* solid molybdenum formation via MoF₅(g) + 5/3 NH₃(g) → Mo(s) + 5/6 N₂(g) + 5 HF(g): optB88-vdW//rev-vdW-DF2 (remark: this method missed its lab check, putting depositions too far uphill) reaction energy (electronic) 2.32 eV, Gibbs free energy of reaction at 200 °C and 1 bar partial pressure of each gas 0.27 eV, Gibbs free energy of reaction at 300 °C and 1 bar partial pressure of each gas -0.12 eV, Gibbs free energy of reaction at 400 °C and 1 bar partial pressure of each gas -0.51 eV